First-principles data

## a-InGaZnO₄ (cooling rate 270 K/ps), Zn atom (neighbours O at 1.92, 1.95, 2.07 and 2.13 Å; nearest metal Zn at 2.71 Å), defect-free, melt-quenched sample 3
r²SCAN results
remark: not checked against measurements; a learned potential made the glass
initial-state contribution to the Zn 1s binding energy shift from the average over Zn atoms in the defect-free film: 0.22 eV